DFT results

## InGaZnO4 (R3m) with Se on 6.25% of the O sites (3.1×10²¹ cm⁻³), crystal with Ga and Zn in separate layers, periodic array of neutral dopants, site beside 1 Ga and 3 Zn, at the undoped r2SCAN lattice, site symmetry 3m, no spin-orbit coupling
HSE06 on r²SCAN geometries results
remark: not checked against measurements; another form is close in energy, and other methods may prefer it; the valence band edge is ill-defined
calculated mean energy of the third-lowest impurity band in the gap (above the valence band edge): 0.790 eV
calculated bottom of the third-lowest impurity band in the gap (above the valence band edge): 0.540 eV
calculated top of the third-lowest impurity band in the gap (above the valence band edge): 0.990 eV
filling of the third-lowest impurity band in the gap: 100 %
share on Se of the third-lowest impurity band in the gap: 37 %
share on Se's neighbors of the third-lowest impurity band in the gap: 20 %